DFT results

an intermediate of the gas-phase reaction HfCl4 + Si(OH)3(Si(OH)3) → Hf(Si(OH)3)Cl3 + SiCl(OH)3 (singlet, whose only reacting bonds are the old Si-Si and the new Si-Cl, off the path; second reactant: a molecular model of an oxygen vacancy, which is an Si-Si bond; surface modeled: silica) was studied in ωB97X-D3(BJ), where its entropy change from the isolated reactants at 298 K and 1 bar equals -209.0 J/(mol K), its Hf-O distance (shortest additional bond between the two reactants) equals 2.16 Å, its Hf-O Mayer bond order (shortest additional bond between the two reactants) equals 0.57, its Hf-O distance (longest additional bond between the two reactants) equals 2.29 Å, its Hf-O Mayer bond order (longest additional bond between the two reactants) equals 0.36 and its Hirshfeld group charge Q of the atoms originating from the first reactant equals -0.28 e.
Within ωB97X-D3(BJ), the product complex in the Rh(SiHCl2)Cl2 + HCl silylation channel of the gas-phase RhCl3 + SiH2Cl2 reaction (singlet) (remark: a ground state's spin is unsure) is found to have an entropy change from the isolated reactants at 298 K and 1 bar of -154.0 J/(mol K).